Computed values

TiV2C2 (space group R-3m), (11-20) surface, 7.3 Å film | DFT-HSE06 | WF: 3.49 eV
Ta4Nb5 (space group P-3m1, no. 164), (10-10) surface plane, 8.0 Å thick layer | DFT-r2SCAN | WF: 3.85 eV
Ta2Nb2CrN5 (space group I4mm, no. 107), (110) surface plane, 8.6 Å thick layer | BEEF-vdW (remark: not the ground state) | WF: 3.42 eV
Sc2Pt3Sn (space group P-3m1, no. 164), (10-10) surface plane, 8.0 Å thick layer | r2SCAN+SOC | WF: 4.05 eV
Hf2PdCu (space group P4/mmm, no. 123), (110) surface plane, 9.2 Å thick layer | DFT-r2SCAN | WF: 4.04 eV
La5In3 (space group I4/mcm, no. 140), (101) surface plane, 13.8 Å thick layer | DFT-HSE06 | WF: 3.19 eV
CaMgP (space group I4/mmm, no. 139), (100) surface plane, 8.2 Å thick layer | DFT-PBEsol (remark: doubtful) | WF: 3.17 eV
YPtSn (space group P-62m, no. 189), (10-10) surface plane, 19.3 Å thick layer | r2SCAN+SOC | WF: 3.31 eV
PtCu2 (space group P-3m1, no. 164), (10-10) surface plane, 9.2 Å thick layer | r2SCAN+D3(BJ)-ATM+SOC | WF: 4.97 eV
Fe3Co2Ni (space group P4mm, no. 99), (110) surface plane, 3.5 Å thick layer | HISS (remark: doubtful) | WF: 4.08 eV
SrPdZnGe2 (space group I-4m2, no. 119), (100) surface plane, 6.4 Å thick layer | r2SCAN+SOC | WF: 3.83 eV
LaGa3 (space group C2/m), (010) surface, 10.6 Å film | r2SCAN+SOC | WF: 3.75 eV
LiYbPb (space group P-6m2, no. 187), (11-20) surface plane, 4.8 Å thick layer | DFT-HSE06 | WF: 3.42 eV
CaCu9Cd2, (100) film, about 8 Å thick, with Zn for the outermost Cd | SG4 | WF: 4.37 eV
Rh2Sn (space group Pnma, no. 62), (001) surface plane, 4.0 Å thick layer | DFT-HSE06 | WF: 4.50 eV
Au2Al (space group Pnma), (001) surface, 8.9 Å film | MS-B86bl (remark: doubtful) | WF: 4.63 eV
Co2NiAl3 (space group P4/mmm, no. 123), (110) surface plane, 8.0 Å thick layer | DFT-PBEsol | WF: 4.88 eV
Ti2Te2P (space group R-3m, no. 166), nanosheet, 2-layer slab | DFT (LDA) | WF: 5.20 eV
PdCo2Ge2 (space group P4/mbm, no. 127), (100) surface plane, 10.2 Å thick layer | DFT-PBEsol | WF: 4.84 eV
Co3Ag (space group P-6m2, no. 187), (11-20) surface plane, 3.9 Å thick layer | DFT-PBEsol | WF: 4.48 eV
AgCuSn (space group I4/mmm), (100) surface, 8.2 Å film | DFT-PBEsol | WF: 4.41 eV
TiSi2C3 (space group P3m1), (11-20) surface, 4.7 Å film | DFT-r2SCAN | WF: 4.55 eV
Ti2WRu (space group P4/mmm, no. 123), (110) surface plane, 10.9 Å thick layer | DFT-r2SCAN | WF: 4.50 eV
ThNiSi (space group I41md), (100) surface, 8.1 Å film | r2SCAN+rVV10 | WF: 3.83 eV
La3Co3Bi (space group P63/m, no. 176), (0001) surface plane, 10.6 Å thick layer | HISS | WF: 2.72 eV
Fe2C, (010) film, about 10 Å thick, with Cr for the outermost Fe | DFT-PBEsol | WF: 4.59 eV
Ta4Mo, (100) film, about 11 Å thick ({210} on the underlying cubic axes), with Ni for the outermost Ta | vdW-DF2 | WF: 4.74 eV
Zr5MoRh4 (space group P4/mmm, no. 123), (110) surface plane, 7.0 Å thick layer | rMS-RPBEl | WF: 3.86 eV
ordered Cs1.5Rb1.5Bi, (11-20) thin film, ~10 Å thick | vdW-DF3-opt2 (remark: doubtful) | WF: 2.67 eV
PtCu3 (space group Pm-3m), (111) surface, 4.2 Å film | DFT (LDA) | WF: 5.42 eV
Ti6CoSe2 (space group P-62m, no. 189), (10-10) surface plane, 5.9 Å thick layer | vdW-DF3-opt2 | WF: 3.99 eV
Sc4IrCu2Al (space group R-3m), (10-10) surface, 6.6 Å film | DFT-PBEsol | WF: 3.52 eV